Computed values

Compound & Case & Method & Remark & Result \\
\hline
CH$_{2}$C_ads → CHC_ads + H_ads on silicon-terminated tetragonal MoSi$_{2}$(112) & - & harmonic transition-state theory on RPBE//rev-vdW-DF2 & - & log10 of the backward rate constant in s⁻¹ (300 °C, per site at unit coverages) -0.5 \\
dissociation step SiN(a) → N(a) + Si(a) on Ni$_{2}$Si(100) (δ phase, Ni termination, b < a < c) & - & harmonic transition-state theory on rev-vdW-DF2 & this method missed its lab check on barriers; the surface itself rearranges & log10 of the backward rate constant in s⁻¹ (300 °C, per site at unit coverages) 7.9 \\
dissociation step *CCN → *CN + *C on the (111) facet of NiSi terminated by both Ni and Si & - & harmonic transition-state theory on r2SCAN+rVV10//rev-vdW-DF2 & the same calculation in rev-vdW-DF2 missed its lab check on barriers; the surface itself rearranges & log10 of the backward rate constant in s⁻¹ (300 °C, per site at unit coverages) -1.3 \\
H transfer to the surface, SiH$_{3}$OC(CH$_{3}$)(CHC(CH$_{3}$)(O))* → SiH$_{2}$OC(CH$_{3}$)(CHC(CH$_{3}$)(O))* + H*, on Mo(110) & - & harmonic transition-state theory on rev-vdW-DF2 & this method missed its lab check on barriers; it probably has a faster way to split & log10 of the backward rate constant in s⁻¹ (300 °C, per site at unit coverages) 9.2; log10 of the reaction probability per collision from the gas (300 °C) 0.0 \\
SiHOH* dissociation to SiOH* + H* at the (0001) surface of ruthenium & - & harmonic transition-state theory on rev-vdW-DF2 & this method missed its lab check on barriers; no saddle was found on the path & log10 of the backward rate constant in s⁻¹ (300 °C, per site at unit coverages) 11.2 \\
dissociation of adsorbed BO into B and O adatoms on Si-terminated PtSi(011) (lattice constants b < a < c) & - & harmonic transition-state theory on optB88-vdW//rev-vdW-DF2 & the same calculation in rev-vdW-DF2 missed its lab check on barriers; the surface itself rearranges & log10 of the backward rate constant in s⁻¹ (300 °C, per site at unit coverages) 6.0 \\
the reaction NH3* → NH2* + H* on Al-terminated Al3Ta(110) & - & harmonic transition-state theory on RPBE//rev-vdW-DF2 & a lower minimum than the products' lies just after the saddle & log10 of the backward rate constant in s⁻¹ (300 °C, per site at unit coverages) 1.4 \\
AlClI$_{3}$(ads) → AlI$_{3}$(ads) + Cl(ads) on IrAl(110) with mixed Al/Ir termination & - & harmonic transition-state theory on rev-vdW-DF2 & this method missed its lab check on barriers; the path may rise further; the barrier may be far too high, as the path may not begin at the reactant's lowest pose; only an estimate, as no saddle converged & log10 of the backward rate constant in s⁻¹ (300 °C, per site at unit coverages) 1.8 \\
SiH$_{3}$I* → SiH$_{3}$* + I* on Si-terminated C54-TiSi$_{2}$(111) (15.4 preadsorbed Si/nm²) & 1.36 nm² of surface per periodic cell & harmonic transition-state theory on r2SCAN+rVV10//rev-vdW-DF2 & the same calculation in rev-vdW-DF2 missed its lab check on clean surfaces' barriers; the surface itself rearranges; the layer rearranges into a lower form than its reference; the layer is metastable & log10 of the backward rate constant in s⁻¹ (300 °C, per site at unit coverages) -5.2 \\
the reaction Ta(CH3)2(NH)Cl2* → Ta(CH3)2NCl2* + H* on N-terminated ε-TaN(10-11) & - & harmonic transition-state theory on optB88-vdW//rev-vdW-DF2 & the same calculation in rev-vdW-DF2 missed its lab check on barriers; a reactant or product has no intact minimum & log10 of the backward rate constant in s⁻¹ (300 °C, per site at unit coverages) -2.2 \\
Al(CH$_{3}$)$_{3}$_ads + WCl$_{5}$_ads → Al(CH$_{3}$)$_{3}$Cl_ads + WCl$_{4}$_ads over W(110) & - & harmonic transition-state theory on rev-vdW-DF2 & this method missed its lab check on barriers; a bond is so stretched that an adsorbate may be little more than its pieces; only an estimate, as no saddle converged & log10 of the backward rate constant in s⁻¹ (300 °C, per site at unit coverages) 3.1 \\
hfac* + H$_{2}$O* → Hhfac* + OH* on Cu(111) & Hhfac: hexafluoroacetylacetone (enol), hfac: hexafluoroacetylacetonate & harmonic transition-state theory on RPBE//rev-vdW-DF2 & - & log10 of the backward rate constant in s⁻¹ (300 °C, per site at unit coverages) 3.4 \\
reaction Sc(cyclo[CCHCHCHCH])* → Sc* + cyclo[CCHCHCHCH]* on Al/Sc-terminated Al3Sc(111) precovered with 10.3 N per nm² & 1.16 nm² of surface per periodic cell & harmonic transition-state theory on rev-vdW-DF2 & this method missed its lab check on clean surfaces' barriers; the surface itself rearranges; the barrier may be far too high, as the path may not begin at the reactant's lowest pose; the saddle has no imaginary mode on a rigid slab; the layer rearranges into a higher form than its reference, and a lower one may exist; may include a further rebuilding of the surface & log10 of the backward rate constant in s⁻¹ (300 °C, per site at unit coverages) 1.4 \\
the reaction Ni(acac)2* + H* → Ni(acac)* + Hacac* on Ni(111) & Hacac: acetylacetone (enol), acac: acetylacetonate & harmonic transition-state theory on r2SCAN+rVV10//rev-vdW-DF2 & the same calculation in rev-vdW-DF2 missed its lab check on barriers; close to its periodic image, so may depend on the cell's size; the saddle is only one stage's, and another may be higher; DFT didn't follow the whole path & log10 of the backward rate constant in s⁻¹ (300 °C, per site at unit coverages) 9.2 \\
surface decomposition of Ti(CH$_{3}$)* to Ti(CH$_{2}$)* + H* on the Al termination of Al$_{3}$Ti(110) & - & harmonic transition-state theory on rev-vdW-DF2 & this method missed its lab check on barriers; the program warned about an electronic state; the barrier may be too low, as DFT didn't follow the whole path & log10 of the backward rate constant in s⁻¹ (300 °C, per site at unit coverages) 8.0 \\
splitting of Rh(PF$_{3}$)$_{3}$* into co-products Rh(PF$_{3}$)$_{2}$* and PF$_{3}$* on the (111) face of rhodium & - & harmonic transition-state theory on optB88-vdW//rev-vdW-DF2 & the same calculation in rev-vdW-DF2 missed its lab check on barriers; the path may not begin at the reactant's pose; no saddle, as the path falls straight to the products & log10 of the backward rate constant in s⁻¹ (300 °C, per site at unit coverages) 10.8 \\
reaction Si$_{3}$H$_{8}$(a) → SiH$_{3}$SiHSiH$_{3}$(a) + H(a) on IrSi(011), Si termination, b < a < c axis convention & - & harmonic transition-state theory on optB88-vdW//rev-vdW-DF2 & the same calculation in rev-vdW-DF2 missed its lab check on barriers; an adsorbate has partly split; it probably has a faster way to split; no saddle was found on the path & log10 of the backward rate constant in s⁻¹ (300 °C, per site at unit coverages) -1.1 \\
SiH$_{3}$N(C(CH$_{3}$)(NCH$_{3}$))(CH$_{3}$)* → SiH$_{2}$N(C(CH$_{3}$)(NCH$_{3}$))(CH$_{3}$)* + H* on the Ir(111) surface & - & harmonic transition-state theory on r2SCAN+rVV10//rev-vdW-DF2 & the same calculation in rev-vdW-DF2 missed its lab check on barriers; it probably has a faster way to split; no saddle, as the path falls straight to the products; a reactant or product has no intact minimum; further bonds break past the saddle & log10 of the backward rate constant in s⁻¹ (300 °C, per site at unit coverages) 13.1 \\
reaction Co(CH3CH(CH2)CH3)Cl* → Co(CH3C(CH2)CH3)Cl* + H* on Al/Co-terminated CoAl(110) & - & harmonic transition-state theory on RPBE//rev-vdW-DF2 & the barrier may be too low, as DFT didn't follow the whole path; the saddle is mainly another motion than the bond's breaking & log10 of the backward rate constant in s⁻¹ (300 °C, per site at unit coverages) 3.6 \\
the reaction Al(dmap)I2* → Al(dmap)I* + I* on Al/Ni-terminated NiAl(110) & dmap: 1-dimethylamino-2-propoxide & harmonic transition-state theory on optB88-vdW//rev-vdW-DF2 & the same calculation in rev-vdW-DF2 missed its lab check on barriers; the barrier may be far too high, as the path may not begin at the reactant's lowest pose; the path may not begin at the reactant's pose; no saddle was found on the path & log10 of the backward rate constant in s⁻¹ (300 °C, per site at unit coverages) 2.6; log10 of the reaction probability per collision from the gas (300 °C) 0.0 \\
the reaction AlH(CH3)2Cl* → Al(CH3)2Cl* + H* on Al/Rh-terminated RhAl(110) & - & harmonic transition-state theory on r2SCAN+rVV10//rev-vdW-DF2 & the same calculation in rev-vdW-DF2 missed its lab check on barriers & log10 of the backward rate constant in s⁻¹ (300 °C, per site at unit coverages) 13.1 \\
Mo(NH)F(ad) → Mo(NH)(ad) + F(ad) on β-Mo$_{2}$N(001) (Mo/N-terminated) & - & harmonic transition-state theory on rev-vdW-DF2 & this method missed its lab check on barriers; the program warned about an electronic state & log10 of the backward rate constant in s⁻¹ (300 °C, per site at unit coverages) 10.1 \\
the reaction Si3H8* + Br* → SiH3SiH2SiH2* + HBr* on Si-terminated Mo5Si3(110) & - & harmonic transition-state theory on rev-vdW-DF2 & this method missed its lab check on barriers; a bond is so stretched that an adsorbate may be little more than its pieces; only an estimate, as no saddle converged; a reactant or product has no intact minimum & log10 of the backward rate constant in s⁻¹ (300 °C, per site at unit coverages) 13.1 \\
reaction Si2H6* → SiH3SiH2* + H* on Si-terminated CoSi2(111) precovered with 6.3 CH2CHCH2 per nm² & 1.12 nm² of surface per periodic cell & harmonic transition-state theory on r2SCAN+rVV10//rev-vdW-DF2 & the same calculation in rev-vdW-DF2 missed its lab check on clean surfaces' barriers; the surface itself rearranges; the layer rearranges into a higher form than its reference, and a lower one may exist; the search may have missed a lower arrangement of the layer; the barrier may be too low, as DFT didn't follow the whole path; a lower path may have been missed & log10 of the backward rate constant in s⁻¹ (300 °C, per site at unit coverages) -0.2 \\
surface decomposition of CH$_{3}$CCH* to CH$_{3}$CC* + H* on the Al termination of RuAl(100) & - & harmonic transition-state theory on optB88-vdW//rev-vdW-DF2 & the same calculation in rev-vdW-DF2 missed its lab check on barriers & log10 of the backward rate constant in s⁻¹ (300 °C, per site at unit coverages) 7.9; log10 of the reaction probability per collision from the gas (300 °C) 0.0 \\
the reaction SiH3N(C(CH3)(NCH3))(CH3)* → Me-amd* + SiH3* on Si-terminated NiSi2(111) & Me-amd: N,N'-dimethylacetamidinate & harmonic transition-state theory on RPBE//rev-vdW-DF2 & it probably has a faster way to split & log10 of the backward rate constant in s⁻¹ (300 °C, per site at unit coverages) -0.6; log10 of the reaction probability per collision from the gas (300 °C) -14.0 \\
CH$_{3}$C(ads) → CH$_{2}$C(ads) + H(ads) on Ti$_{5}$Si$_{3}$(0001) with mixed Si/Ti termination & - & harmonic transition-state theory on RPBE//rev-vdW-DF2 & its magnetic state may differ from rev-vdW-DF2's; the program warned about an electronic state; the barrier may be too low, as DFT didn't follow the whole path & log10 of the backward rate constant in s⁻¹ (300 °C, per site at unit coverages) 1.3 \\
reaction Ti(N(CH3)2)2* + H* → Ti(N(CH3)2)* + HN(CH3)2* on Si-terminated TiSi(210) (axes b < c < a) & - & harmonic transition-state theory on RPBE//rev-vdW-DF2 & only an estimate, as no saddle converged & log10 of the backward rate constant in s⁻¹ (300 °C, per site at unit coverages) 7.2 \\
the reaction OH* → H* + O* on Si-terminated NbSi2(10-12) & - & harmonic transition-state theory on optB88-vdW//rev-vdW-DF2 & the same calculation in rev-vdW-DF2 missed its lab check on barriers; the surface itself rearranges & log10 of the backward rate constant in s⁻¹ (300 °C, per site at unit coverages) -0.7 \\
WBr4* → WBr3* + Br* on the Si-terminated tetragonal WSi2(112) surface & - & harmonic transition-state theory on r2SCAN+rVV10//rev-vdW-DF2 & the same calculation in rev-vdW-DF2 missed its lab check on barriers; the saddle has no imaginary mode on a rigid slab; the saddle is mainly another motion than the bond's breaking; further bonds break past the saddle & log10 of the backward rate constant in s⁻¹ (300 °C, per site at unit coverages) -8.6 \\
the reaction SiH3SiH2SiH2* → SiH2SiH2* + SiH3* on Si-terminated TaSi2(10-12) & - & harmonic transition-state theory on r2SCAN+rVV10//rev-vdW-DF2 & the same calculation in rev-vdW-DF2 missed its lab check on barriers; an adsorbate has partly split & log10 of the backward rate constant in s⁻¹ (300 °C, per site at unit coverages) 3.1 \\